## WAsBr, P substitutional on As in a sheet, in-plane biaxial strain ε = +2%, substitution fraction 1/12
PBEsol results
substitutional energy: -0.17 eV

## beta-BaZn2As2 in I4/mmm, P substitutional on As, 1 out of 10
PET-MAD-S 1.6 (machine-learned potential) results
substitutional energy: -0.03 eV

## Y2Pt2BiSb in R3m, Te substitutional on Sb, 1 out of 4
AM05 results
remark: doubtful: it includes the strain energy of another functional's geometry
substitutional energy: 0.65 eV

## Bi3SbTe6, As substitutional on Te (site 3 of 6) in a sheet, 1 out of 12
MACE-MPA-0 (machine-learned potential) results
substitutional energy: 1.02 eV

## Hf2Zr2N3 in R3m, O substituting for N (next to 3 Hf and 3 Zr), under -0.8% of biaxial strain in the (0001) plane (on the ordered crystal's own axes), 1 in 12
PBE results
substitutional energy: -1.50 eV

## 4H-silicon carbide, Ga substitutional on Si (site 2 of 2), 1 out of 16
PBEsol results
substitutional energy: 2.55 eV

## Hf2CSi in Imm2, B substitutional on C, 1 out of 8
SevenNet-0 (machine-learned potential) results
substitutional energy: -0.63 eV

## PbPSe3 in P2_1/c, I substitutional on Se (site 1 of 3), 1 out of 24
WC results
remark: doubtful: it includes the strain energy of another functional's geometry
substitutional energy: 0.47 eV

## Cd2HgS2Se in P3m1, Al substitutional on Hg, 1 out of 4
PBE results
remark: doubtful
substitutional energy: -1.29 eV

## MgSc2Se4 (magnesium scandium selenide) in I4_1/amd, Bi substitutional on Mg, 1 out of 4
LAK results
remark: doubtful: it includes the strain energy of another functional's geometry
substitutional energy: 3.91 eV

## Hf2S (dihafnium sulfide) in P6_3/mmc, Ta substitutional on Hf, 1 out of 16
PBEsol results
remark: doubtful: it includes the strain energy of another functional's geometry
substitutional energy: 0.83 eV

## A15 Mo3Al in Pm-3n, Hg substituting for Al, 1 in 8
PET-OMAD-S (machine-learned potential) results
substitutional energy: 2.13 eV

## BaPtP in P2_13, Te substitutional on P, 1 out of 8
SevenNet-l3i5 (machine-learned potential) results
substitutional energy: -0.04 eV

## TaNbO5 in P2/m, N substitutional on O (site 2 of 6), 1 out of 20
PBEsol results
substitutional energy: 4.92 eV

## Hf4InAlC2 in P-6m2, Zn substituting for In, 1 in 4
SevenNet-l3i5 (machine-learned potential) results
substitutional energy: 0.49 eV

## demicheleite-(I) (bismuth sulfoiodide) in Pnma, P substitutional on S, 1 out of 8
PBE+D3(BJ) results
substitutional energy: 2.19 eV

## Ti2NbMoN4 in P-3m1, W substitutional on Mo, 1 out of 4
MACE-MPA-0 (machine-learned potential) results
substitutional energy: 0.27 eV

## MgRh6P4 in P-6m2, As substitutional on P (9-fold site), 1 out of 12
PBE results
remark: doubtful: it includes the strain energy of another functional's geometry
substitutional energy: 0.97 eV

## ZrSiC2 in P3m1, La substitutional on Zr (site 1 of 2), 1 out of 8
PBE results
substitutional energy: 2.58 eV

## TaSiC2 in P6_3mc, In substitutional on Si, 1 out of 8
PBEsol results
substitutional energy: 1.83 eV

## HfTaNb2C4 in P4/mmm, Ti substitutional on Ta, 1 out of 4
PET-OMAD-S (machine-learned potential) results
substitutional energy: -0.57 eV

## La2TiMoN4 in P-6m2, S substituting for N (next to 3 La, 1 N and 3 Ti), 1 in 16
PET-MAD-S 1.6 (machine-learned potential) results
substitutional energy: 0.64 eV

## Li7Sn2 in Cmmm, In substitutional on Sn (next to 14 Li), 1 out of 8
MACE-MPA-0 (machine-learned potential) results
substitutional energy: 0.81 eV

## WMoTe4 in P-6m2, Nb substitutional on Mo, 1 out of 4
r²SCAN+rVV10 results
remark: doubtful: it includes the strain energy of another functional's geometry
substitutional energy: -0.43 eV

## In2GeSiO7 in Cm, F substituting for O (site 3 of 5), 1 in 21
PW91 results
remark: doubtful: it includes the strain energy of another functional's geometry
substitutional energy: 0.26 eV

## silicon-II, Ga on a lattice site, 1 out of 32
PBEsol results
substitutional energy: 0.20 eV

## Mg2GeSiO6 in R3, Al substituting for Si, 1 in 4
LDA results
remark: doubtful: it includes the strain energy of another functional's geometry
substitutional energy: 2.08 eV

## pyrite-type osmium disulfide, Cl substitutional on S, 1 out of 32
MACE-MPA-0 (machine-learned potential) results
substitutional energy: 0.97 eV

## InAl2Sb3 in P1, Sn substitutional on Al (site 2 of 4), 1 out of 8
PBE+D3(BJ) results
remark: doubtful: it includes the strain energy of another functional's geometry
substitutional energy: 0.75 eV

## β-silicon nitride in P6_3/m, S substitutional on N (site 2 of 2), 1 out of 24
SevenNet-0 (machine-learned potential) results
substitutional energy: 3.32 eV

## Ge3Si3N8 in Pm, Ga substitutional on Ge (site 3 of 3), 1 out of 6
PBEsol results
substitutional energy: 1.08 eV

## Ga2TeSe in R3m, P substitutional on Se, (0001) biaxial strain ε∥ = -1.2% (ordered-cell indexing), 1 of 7 sublattice sites
PET-OMat-S+D3(BJ) (machine-learned potential) results
substitutional energy: 1.04 eV